Task: estimate the HSE06 ΔSCF result for an added O atom (bonded to 2 Si at 1.61 to 1.64 Å with an angle of 140°; 0.1 Å into the amorphous SiO2 from the interface) at an N dangling bond (backed by two Si) with O in place of the N (charge 0; 0.1 Å into the amorphous SiO2 from the interface) in a stack of nitrided SiO2 on Si(110) (remark: atoms' shifts narrowly missed their lab check; one small model of the interface).
Answer: O 1s chemical shift from the average binding energy in the bulk-like region of the amorphous SiO<sub>2</sub> in the absence of the defect -1.04 eV

Task: estimate the HSE06 result for an Ag-for-In substitution in cubic In<sub>2</sub>O<sub>3</sub> (ground-state structure at each charge state q) (remark: not checked against measurements).
Answer: lowest principal elastic dipole moment at charge 0 (positive sign: defect expands the lattice) -4.3 eV, second-largest principal component of the elastic dipole tensor for charge state 0 (positive if the defect expands the lattice) 2.0 eV and highest principal component of the elastic dipole tensor, P<sub>max</sub> (charge state 0, positive for expansion of the host) 5.5 eV

Q: What does HSE06 on r²SCAN geometries give for an O atom (bonded to 4 In; 3.17 Å from the defect) at an O vacancy holding one H (charge +1; as H on metal; the missing O was bonded to 3 In and 1 Zn; nearest metals Zn at 1.8 Å, In at 2.2 Å, In at 2.3 Å, In at 2.8 Å and In at 2.9 Å) in amorphous InZnO_x (In/Zn = 1/1) (remark: such values missed their lab check; a learned potential made the glass)?
A: The ¹⁷O C_Q is -3.61 MHz.

Q: What does r²SCAN give for interstitial Pt in HfZrO4 (space group Cmmm)?
A: The platinum Bader net charge at a total defect charge of +4 is 1.46 e, the platinum Bader net charge at a total defect charge of +2 is 0.71 e, the platinum Bader net charge at a total defect charge of 0 is -0.15 e, the platinum Bader net charge at a total defect charge of -2 is -0.89 e and the platinum Bader net charge at a total defect charge of -4 is -1.40 e.

Task: estimate the r²SCAN molecular dynamics result for the recoil ejection of SiCl from the surface of Si0.5Ge0.5(100)-(2×1), with one H on each dimer atom, then modified (added HCl: 0.8 per nm²) (kick along the outward normal to the group SiCl as a whole, which has 1 Si-Si and 2 Si-Ge bonds to the surface and whose Si lies 1.93 Å below the highest atom, 1.22 nm² cell at 0 K, one trajectory after a recoil of 8.763 eV).
Answer: restoring force on the SiCl group at t = 118.64 fs 0.55 eV/Å, restoring force on the SiCl group at t = 147.24 fs 0.34 eV/Å and restoring force on the SiCl group at t = 182.44 fs 0.19 eV/Å

Q: What does rev-vdW-DF2 give for the reaction C2H2* → 2 CH* on Ru/Si-terminated CsCl-type RuSi(110) precovered with 14.4 Si per nm² (in-plane cell area 0.97 nm²) (remark: this method missed its lab check on clean surfaces' barriers; the barrier may be too high, as the path starts above the reactants' lowest state; the surface itself rearranges)?
A: The energy of the activated complex relative to the reactant in the gas phase is -0.55 eV and the difference in gas-referenced transition-state energy between the covered and clean surfaces (covered − clean) is 0.13 eV.

Q: What does DD-PBE0 on HSE06 geometries give for a Se-for-O substitution in monoclinic ZrO<sub>2</sub> (space group P2<sub>1</sub>/c) (charge -1, spin 1/2, on the O site with 3 Zr at a mean 2.09 Å, about C1 symmetry, nucleus: O with 4 Zr at 2.14 to 2.22 Å, 2.16 Å from the atom with the most spin)?
A: The isotropic hyperfine parameter a for ¹⁷O is 1.74 MHz, the axial component of the ¹⁷O hyperfine tensor, (A∥ − A<sub>iso</sub>)/2 is -2.69 MHz, the ¹⁷O nuclear quadrupole coupling e²Qq/h is -0.91 MHz and the spin density integrated over the atom's Voronoi cell is 0.036 electrons.

Task: estimate the HSE06 result for Ca on Ga's site next to In on Ga's site in beta-Ga2O3 (space group C2/m) (charge 0, spin 1/2, on the Ga site with 6 O at a mean 2.00 Å and the Ga site with 6 O at a mean 2.00 Å, about C1 symmetry, nucleus: O with 3 Ga at 1.86 to 1.95 Å, 2.76 Å from the atom with the most spin).
Answer: net p-electron spin within the atom's projector augmented-wave sphere 0.036 electrons

Q: What does r²SCAN on r²SCAN+rVV10 geometries give for a surface Ti atom (bonded to 5 O, and to C of the adsorbate; 0.7 Å below the adsorbate-free surface's top heavy atom) beside intact adsorbed pyrrole on clean anatase TiO<sub>2</sub>(101) (adsorbed at an areal density of 0.86/nm²)?
A: The ground-state Bader charge of Ti is 2.27 e.

Q: What does HSE06 give for a P-for-Si substitution complexed with a P-for-Si substitution in alpha-quartz SiO<sub>2</sub> (total magnetic moment 1 μB for q = -1 and 0 μB for q = -2, metastable configuration at q = -1) (remark: one charge is never the lowest (negative U); such values missed their lab check)?
A: The Franck–Condon relaxation energy in charge state -1 after a vertical transition from charge state -2 is 1.75 eV and the Franck–Condon relaxation energy in charge state -2 after a vertical transition from charge state -1 is 1.85 eV.

Task: estimate the DD-RSH-CAM result for Se on O's site in wurtzite BeO (space group P63mc) (remark: a further charge may be stable; the carriers may be the host's own).
Answer: lower end of the stable charge-state range -2 e

Q: What does PBE0-D3(BJ)//ωB97X-D3(BJ) give for the reactant complex of the gas-phase protolysis Ru(acac)3 + HCl → Ru(acac)2Cl + Hacac (doublet; Hacac: acetylacetone (enol), acac: acetylacetonate) (remark: not checked against measurements)?
A: The ΔH(298 K) relative to separated reactants is -37.7 kJ mol⁻¹.

Task: estimate the PBEsol on HSE06 geometries result for a Zr-for-Hf substitution complexed with a Ca-for-Hf substitution in monoclinic HfO<sub>2</sub> (charge -1, spin 1/2, about C1 symmetry, nucleus: Hf with 7 O at 2.03 to 2.34 Å, 2.04 Å from the atom with the most spin) (remark: this charge is never the stable one).
Answer: spin density integrated over the atom's Voronoi cell -0.011 electrons

Task: estimate the r²SCAN ΔSCF on r²SCAN+rVV10 geometries result for a C atom (bonded to 3 H and N, and to W of the surface) of intact adsorbed Ta(NMe2)5 on bare (110)-oriented tungsten surface (adsorbed at an areal density of 0.88/nm²) (remark: not checked against measurements; partly dissociated, with a bond stretched by over 18%; at best metastable, as a reacted form is lower).
Answer: C 1s BE shift (adsorbate-free surface WF added, ref. C bonded to 3 H and N in PDMAT gas) -0.47 eV, initial-state part of the C 1s shift (relative to C bonded to 3 H and N in gaseous Ta(NMe2)5, after adding the adsorbate-free surface's work function) 2.27 eV and final-state (screening) part of the C 1s shift (relative to C bonded to 3 H and N in gaseous Ta(NMe2)5, after adding the adsorbate-free surface's work function) -2.74 eV

Q: What does DD-r²SCAN give for a Ta-for-Ga substitution in GaAs (ground-state structure at each charge state q)?
A: The defect relaxation volume in charge state +2 at E<sub>F</sub> = E<sub>VBM</sub> is 12.2 Å3, the trace of the relaxation volume tensor for q = +2, E<sub>F</sub> at the CBM is 48.7 Å3, the ∂E^f/∂ε<sub>biax</sub>, (001) plane, tensile ε > 0, q = +2, E<sub>F</sub> = VBM is -65 meV/% and the rate of change of formation energy with axial tensile strain, stress applied along [110] only, charge +2, electron chemical potential at the valence band maximum is -32 meV/%.

Task: estimate the RPBE//rev-vdW-DF2 result for the reaction PtF6* → PtF5* + F* on Si-terminated PtSi(011) (axes b < a < c) precovered with 3.8 CH3 per nm² (1.58 nm² cell) (remark: any barrier to entering the layer is left out; no saddle, as the path falls straight to the products; further bonds break past the saddle).
Answer: E<sub>max</sub>(proposed path) − E(gas-phase reactant) -5.88 eV

Q: What does rev-vdW-DF2//r²SCAN+rVV10 give for the reaction O-H* + SiH3(NiPr2) → O-SiH3* + HNiPr2 (first ligand exchange) on TiN(111) where the next N layer is entirely O, one in three of which bears H (A = 0.93 nm² per surface cell) (remark: r2SCAN+rVV10 missed its lab check on barriers)?
A: The E<sub>a</sub> from the adsorbed state is 0.45 eV, the TS energy vs. separated reactants is -0.43 eV, the backward barrier from an intermediate is 0.72 eV and the max(E<sub>j</sub> − E<sub>i</sub>) over all states i and later states j of the reaction path, including the desorbed state is 0.52 eV.

Task: estimate the HSE06 on r²SCAN geometries result for an O atom (bonded to 1 In and 2 Ga; 3.67 Å from the defect) at interstitial H (charge +1; as a hydroxyl; nearest metals In at 2.5 Å, In at 2.6 Å, In at 2.8 Å, Ga at 2.9 Å and In at 3.0 Å) in amorphous InGaO_x (In/Ga = 2/1) (remark: such values missed their lab check; a learned potential made the glass; includes a lasting rearrangement of the glass).
Answer: ¹⁷O C_Q 5.91 MHz

Task: estimate the rev-vdW-DF2 result for dissociation of adsorbed Si<sub>2</sub>Cl<sub>6</sub> into 2 adsorbed SiCl<sub>3</sub> on the Si-terminated TaSi<sub>2</sub>(10-12) surface precovered with 7.9 Cl per nm² (in-plane cell area 1.53 nm²) (remark: the barrier may be too high, as the path starts above the reactants' lowest state; the surface itself rearranges; counts from the reactant's rearranged layer; the top may be too high, as its layer is in a higher form than the reactant's; may include a further rebuilding of the surface; DFT didn't follow the whole path).
Answer: d<sub>TS</sub>(Si–Si) of the breaking bond 2.49 Å, ν<sub>imag</sub> of the transition state (magnitude, slab frozen) 1 cm⁻¹, net Bader charge of the adsorbate at the transition state -0.48 e and zero-point vibrational energy correction to the forward reaction barrier -0.03 eV

Task: estimate the r²SCAN+rVV10//rev-vdW-DF2 result for the reaction Al(C<sub>2</sub>H<sub>5</sub>)I<sub>2</sub>* → AlI<sub>2</sub>* + C<sub>2</sub>H<sub>5</sub>* on Al/Cu-terminated η2-CuAl(001) (axes b < c < a) (remark: the same calculation in rev-vdW-DF2 missed its lab check).
Answer: intrinsic activation energy of the surface step, from the adsorbed reactant 0.57 eV and energy of the activated complex relative to the reactant in the gas phase -1.86 eV

Q: What does r²SCAN give for an O atom (bonded to 4 Zn; 2.80 Å from the defect) at interstitial H (charge +1; as a hydroxyl; nearest metals Zn at 2.4 Å, Zn at 2.5 Å, Zn at 2.6 Å, Zn at 2.8 Å and Zn at 2.8 Å) in amorphous Ga-Zn oxide (Ga:Zn = 1:5) (remark: such values missed their lab check; a learned potential made the glass)?
A: The ¹⁷O C_Q is 2.03 MHz and the asymmetry parameter η of the electric field gradient tensor is 0.83.

Q: What does RPBE on r²SCAN+rVV10 geometries give for one Sc atom on suspended graphene with a V2 defect whose 4 dangling-bond atoms are exchanged alternately for N and O (remark: not checked against measurements; leaving the opening costs more)?
A: The energy barrier for passing through the monolayer from the landing site is 0.73 eV.

Task: estimate the DD-RSH-CAM result for an As-for-Se substitution in tetragonal ordered Mg<sub>0.5</sub>Zn<sub>0.5</sub>Se (space group P-4m2) (ordered alloy) (remark: this method missed its lab check on levels).
Answer: zero-phonon line energy E<sub>ZPL</sub> for capture of an electron by the defect with charge 0 2.12 eV, relaxation energy E<sub>rel</sub> (electron capture, initial charge 0) 0.59 eV, average phonon energy ⟨ħω⟩ for electron trapping at a defect of charge 0 30 meV, S (Huang–Rhys, lower bound) for e⁻ capture at q = 0 19.8, classical CC-diagram barrier to nonradiative electron trapping by a defect of charge 0 0.99 eV and free-to-bound emission peak (radiative electron capture, initial q = 0) 1.53 eV

Task: estimate the r²SCAN+rVV10 result for cubic zinc-blende AlN with 8.33% of the cations substituted by B and 8.33% by Y (zero external stress, random alloy modelled by one Al<sub>40</sub>B<sub>4</sub>Y<sub>4</sub>N<sub>48</sub> SQS).
Answer: effective coordination number of aluminum 4.0, average bond distance of Al to its bonded neighbors 1.895 Å, effective coordination number of yttrium 4.0, average bond distance of Y to its bonded neighbors 2.176 Å, effective coordination number of boron 3.7 and average bond distance of B to its bonded neighbors 1.658 Å